Computed values

GGA-PBEsol gives KNa₃Te₂O₆ in P-3, no. 147 (remark: doubtful: the cell and its end members may not have kept one structure) a formation energy referenced to the P-3 phases of K₂TeO₃ and Na₂TeO₃ of 17.64 meV atom⁻¹.